wet-etch step in which aqueous OH⁻ breaks the Si-O bond of the SiGe oxide model Si(OH)3-OGe(OH)3, 3 extra explicit H2O, [etchant] = 1 M, associative pathway by ωB97M-V/SMD//B3LYP-D4 (remark: this method missed its lab check) -> free energy of the pre-reaction complex with respect to the isolated reactants at 25 °C -25.6 kJ/mol, G(TS1) − G(separated reactants) for Si–O bond formation with H transfer at 25 °C 22.7 kJ/mol, free energy of the adduct intermediate relative to the isolated reactants at 25 °C -8.5 kJ/mol, free energy of the second transition state (Si–O bond breaking) relative to the isolated reactants at 25 °C 15.3 kJ/mol, relative free energy of the product complex (PC) at 25 °C, with the sum of the isolated reactants set to zero -19.3 kJ/mol